cubic Cr23C6 [No. 225], Pb dopant on a Cr site (4-fold site), 1 of 23 replaced by OFR2 -> substitutional energy 2.23 eV
monoclinic InAl2As2Sb [No. 6], Sn dopant on an In site (next to 3 As and 1 Sb), 1 of 4 replaced by PBEsol (remark: doubtful) -> substitutional energy 0.77 eV
orthorhombic CsC2N2I3 [No. 59], O dopant on a N site, 1 of 8 replaced by r2SCAN -> substitutional energy -1.68 eV
PdAgTl2Cl6 [I4/m], Cd substituting for Tl, 1 in 6 by r2SCAN -> substitutional energy -0.01 eV